Computed values

gas-phase reaction Al(N(CH3)2)2(dmap) → AlH(N(CH3)2)(dmap) + CH3NCH2, dmap: 1-dimethylamino-2-propoxide | r²SCAN-D4//PBE0-D3(BJ) (remark: the same calculation in ωB97M-V missed its lab check on main-group barriers) | enthalpy of activation at 298 K for a single step: 197.6 kJ mol⁻¹
bare a-InGaZnO4, surface Zn atom (bonded to 3 O, and to C and Zn of the adsorbate; 1.4 Å below the adsorbate-free surface's top heavy atom) beside intact adsorbed ZnEt2, θ = 0.86 nm⁻² | HSE06 ΔSCF on r²SCAN+rVV10 geometries (remark: its lab check passed, but had no case like this; one small patch, and a learned potential made the glass; its calibration, in a metal, may not carry over; at best metastable, as a reacted form is lower) | Zn 2p3/2 binding energy (referenced to the vacuum level of the adsorbate-free surface, calibrated to one measured line): 1027.51 eV
hafnium oxide (Pca2_1), gold-for-hafnium substitution | HSE | nearest-neighbour Au–O distance, charge state +1: 1.97 angstrom | off-centre displacement of the Au atom at charge +1: 0.33 angstrom | nearest-neighbour Au–O distance, charge state 0: 1.99 angstrom | off-centre displacement of the Au atom at charge 0: 0.29 angstrom | nearest-neighbour Au–O distance, charge state -1: 1.98 angstrom | off-centre displacement of the Au atom at charge -1: 0.26 angstrom
amorphous ZrF4, reaction Zr* + 4 F* + Al(CH3)3(g) → Zr vacancy + ZrF3(CH3)(g) + AlF(CH3)2(g) at a top Zr atom (originally bonded to 6 F), 1.39 nm² cell | rev-vdW-DF2//r²SCAN+rVV10 (remark: r2SCAN+rVV10 missed its lab check on which materials etch; one site of one small amorphous model) | overall reaction energy, normalised to the number of atoms removed: 2.62 eV
ferroelectric lithium tantalate, interstitial zinc, Δμ_i = 0 for all elements, relative to the elemental phases | HSE (remark: a lower state may be missing; the guest may have taken a host atom's site; not checked against measurements) | formation energy with the Fermi level at midgap: -0.92 eV | most stable charge state with the Fermi level at midgap: 2 e | energy of formation for net charge +2 with the electron chemical potential at the VBM: -6.41 eV
helium–aluminum neutral-atom pair in isolation, b = 0 trajectory on the lowest electronic state found, as a function of relative translational energy | scalar-relativistic CCSD(T) (remark: not checked against measurements) | distance of closest approach r_0 at E = 1000 eV: 0.1589 angstrom | distance of closest approach r_0 at E = 3000 eV: 0.0784 angstrom
clean (-111) face of ZrO2 in the monoclinic phase, surface Zr atom (bonded to 6 O, and to O of the adsorbate; 1.0 Å below the adsorbate-free surface's top heavy atom; one of 2 alike) beside intact adsorbed acetylacetone (enol), θ = 0.75 nm⁻² | PBEsol ΔSCF on r²SCAN+rVV10 geometries (remark: its lab check passed, but had no case like this; its calibration, in a metal, may not carry over; at best metastable, as a reacted form is lower; less sure for a transition metal in a compound) | Zr 3d5/2 binding energy (referenced to the vacuum level of the adsorbate-free surface, calibrated to one measured line): 186.46 eV
gas-phase ion-pair formation e⁻ + Hhfac → CF3C(O)CHC(CF2)OH⁺ + F⁻ + e⁻, parent molecule: hexafluoroacetylacetone (enol) | B2GP-PLYP-D3(BJ)//ωB97X-D3(BJ) (remark: not checked against measurements) | thermochemical threshold E_th(0 K): 9.90 eV
rutile germanium dioxide (P4_2/mnm), nitrogen-for-oxygen substitution, charge state -1 | HSE | N self-force constant along the softest principal axis: 7.5 eV/Å² | on-site force constant of N along the intermediate principal axis: 33.9 eV/Å² | on-site force constant of N along the stiffest direction: 48.3 eV/Å²
alpha-alumina, aluminum vacancy defect paired with a silicon-for-aluminum substitution, charge -1, spin 1/2, about C1 symmetry, nucleus: Si with 6 O at 1.75 to 1.88 Å, part of the defect, 5.48 Å from the atom with the most spin | DD-PBE0 on HSE06 geometries | spin density integrated over the atom's Voronoi cell: 0.000 electrons
TiF4 adsorbed on bare Ge(100), with buckled dimers (p(2×2)), coverage 0.78 per nm², intact | RPBE-D3//r²SCAN+rVV10 (remark: the same calculation in r2SCAN+rVV10 missed its lab check) | adsorption energy E_ads (negative = exothermic): -0.26 eV
wurtzite-phase AlN(0001) layer between two tantalum (110) contacts held at the same potential, single-domain film of 8 cation layers, sharp interfaces, bcc Ta electrodes strained to the film lattice | PBEsol with a finer k-mesh on r²SCAN+rVV10 geometries (remark: the same calculation in r2SCAN+rVV10 missed its lab check; includes any change in the interface's bonding) | change in electron Schottky barrier height on polarization reversal (P away from minus toward the electrode): -0.56 eV